DFT results

We ran HISS on a neutral vacant Mo site (VMo) in ordered W0.75Mo0.25C (P-6m2) (32-atom host supercell) and found that its N(E) within ~0.4 eV of EF is 0.141 states/eV per atom.
We ran MS-PBEl on intermetallic Ta2PdAl3 (P63/mmc) and found that its N(E) within ~0.4 eV of EF is 0.385 states/eV per atom.
We ran MS-PBEl on intermetallic MgZrPdAg (F-43m) and found that its N(E) within ~0.4 eV of EF is 0.643 states/eV per atom.
We ran DFT (PBEsol) on a neutral C interstitial in ZnIr2Sn2 (P-3m1) (30-atom cell) and found that its N(E) within ~0.4 eV of EF is 0.314 states/eV per atom.
We ran DFT (PBEsol) on a substitutional Co impurity at the Pt site (CoPt) in Cu3Au-type Pt3Cr (on 1 of 24 sublattice sites) (remark: doubtful) and found that its N(E) within ~0.4 eV of EF is 1.043 states/eV per atom, its DOS spin polarization near EF is 65.42 %, its total magnetization of the cell is 18.66 μB and its largest atomic spin magnetic moment is 2.772 μB.
When a substitutional Hg impurity at the Ga site (HgGa) in intermetallic Li8Rh4AlGa3 (P-43m) (on 1 of 6 sublattice sites) is calculated with AM05, the N(E) within ~0.4 eV of EF is 0.330 states/eV per atom.
We ran r2SCAN+SOC on Na substituting for Ca in CaHfPd6 (P4/mmm) (1 in 4) and found that its N(E) within ~0.4 eV of EF is 0.600 states/eV per atom.
When intermetallic TaRuNiCu (Pmmm) is calculated with DFT (r2SCAN), the N(E) within ~0.4 eV of EF is 0.338 states/eV per atom.
When neutral antisite Nb on the Ta sublattice (NbTa) in intermetallic Ta2Nb5 (C2/m) (28-atom host supercell) is calculated with HSE12s, the N(E) within ~0.4 eV of EF is 1.157 states/eV per atom.
We ran SG4 on a neutral vacant F site (VF) (site 1 of 2) in rubidium palladium silver fluoride Rb2PdAgF6 (I4/mmm) (30-atom host supercell) and found that its N(E) within ~0.4 eV of EF is 0.231 states/eV per atom.
We ran rVV10 on a substitutional Se impurity at the Te site (SeTe) (site 1 of 2) in ordered SnS1.5Te0.5 (P1) (on 1 of 4 sublattice sites) and found that its N(E) within ~0.4 eV of EF is 0.193 states/eV per atom.
When Bi substituting for Si in Co2HfSi2 (I4/mmm) (10% Bi) is calculated with hybrid DFT (HSE06), the N(E) within ~0.4 eV of EF is 0.305 states/eV per atom.
When a substitutional Ta impurity at the vanadium site (Ta_V) (next to 8 Mo and 6 V) in intermetallic VMo (Pmmn) (dopant: Ta, 25%) is calculated with DFT (LDA), the N(E) within ~0.4 eV of EF is 0.797 states/eV per atom.
We ran vdW-DF2 on neutral interstitial H (H_i) in intermetallic MgHfRhGa (F-43m) (32-atom host supercell) and found that its N(E) within ~0.4 eV of EF is 0.435 states/eV per atom.
When Ta substituting for W in W2MoReS8 (Imm2) (1 in 4) is calculated with HISS (remark: doubtful: the average over energy may be far from the value at the Fermi level itself, and can even change the other way), the N(E) within ~0.4 eV of EF is 0.166 states/eV per atom.
When a substitutional Pt impurity at the Au site (PtAu) (site 4 of 5) in intermetallic MgAu14Al (P4/mmm) (on 1 of 28 sublattice sites) is calculated with DFT (LDA), the N(E) within ~0.4 eV of EF is 0.323 states/eV per atom.
When HfTi3V2Ta4C10 (Pm) is calculated with r2SCAN+SOC, the N(E) within ~0.4 eV of EF is 0.319 states/eV per atom.
We ran v2-sregTM on Al substituting for Co (next to 9 Co and 3 Pd) in CoPd (P-6m2) (25% Al) and found that its N(E) within ~0.4 eV of EF is 0.877 states/eV per atom, its DOS spin polarization near EF is -55.63 %, its total magnetization of the cell is 6.31 μB and its largest atomic spin magnetic moment is 2.087 μB.
We ran vdW-DF3-opt2 on the hafnium zirconium tungsten phosphide Hf3Zr13W2P18 (C2) (far configuration) and found that its N(E) within ~0.4 eV of EF is 0.554 states/eV per atom.
When intermetallic Dy3PdIn5 (P-62m) is calculated with DFT (PBEsol), the N(E) within ~0.4 eV of EF is 1.930 states/eV per atom, the DOS spin polarization near EF is -78.43 % and the largest atomic spin magnetic moment is 4.601 μB.
When neutral antisite Ag on the Mg sublattice (AgMg) in CuAgIrY3Mg3 (P3) (27-atom host supercell) is calculated with r2SCAN+SOC, the N(E) within ~0.4 eV of EF is 0.691 states/eV per atom.
When a substitutional S impurity at the O site (SO) (site 2 of 3) in palladium silver oxide Pd4AgO8 (C2/m) (on 1 of 16 sublattice sites) is calculated with r2SCAN-L, the N(E) within ~0.4 eV of EF is 0.483 states/eV per atom.
When neutral interstitial H (H_i) in intermetallic TiNbZn2 (P4/mmm) (32-atom host supercell) is calculated with DFT (r2SCAN), the N(E) within ~0.4 eV of EF is 0.587 states/eV per atom.
When substitutional Re (ReCr) in α-elemental chromium (on 1 of 32 sublattice sites) is calculated with DFT (PBEsol) (remark: doubtful), the N(E) within ~0.4 eV of EF is 0.710 states/eV per atom, the total magnetization of the cell is 0.087 μB and the largest atomic spin magnetic moment is 0.532 μB.